First-principles data

Q: What does DFT (PBEsol) give for Zn2PI [P3m1]?
A: The formation energy per atom is -0.32 eV per atom.

Task: estimate the B3LYP result for ScBiSe2Te [R3m].
Answer: calculated bandgap 1.45 eV